Calculated properties

At the r²SCAN+rVV10 level, the etch step (*Si)2(*SiF)Si• + XeF2(g) → (*Si)2(*SiF)SiF + XeF(g) (the dangling bond taking F from XeF2) on Si(100)-(2×1), with one F on each dimer atom (1.18 nm² cell) shows an outward dipole difference per cell, μ_final − μ_initial, between the surfaces after and before the step, with any gaseous product desorbed of -0.12 e Å.